DFT results

formula; space group; system; theory; average volume per atom [Å3/atom]
trigonal RuRe; P3m1, No. 156; -1.5% (0001) biaxial strain; PBEsol; 14